Task: estimate the LDA result for the neutral V_Al defect (site 2 of 2) in triclinic MnZnAl4Te8 (space group #1) (28-atom cell, from the pure elements) (remark: doubtful: it includes the strain energy of another functional's geometry).
Answer: E_form 2.56 eV

Q: What does LDA give for an atomically thin sheet of trigonal VSn3S8 (space group #164) (2 layers)?
A: The magnetic moment is 0.07 Bohr magnetons per atom.

Q: What does PBEsol give for orthorhombic WMo2 (space group #65)?
A: The unit-cell parameter a is 4.440 Å, the b-axis length is 13.30 Å, the c-axis length is 3.138 Å, the crystallographic density D_x is 13.47 g/cm^3, the mean NN distance is 2.714 Å and the closest atom–atom distance is 2.713 Å.

Q: What does PBEsol give for S substituting for Br in K4Cl3Br (space group R-3m) (1 in 4) (remark: doubtful)?
A: The maximum spin magnetic moment on a single atom is 0.753 Bohr magnetons.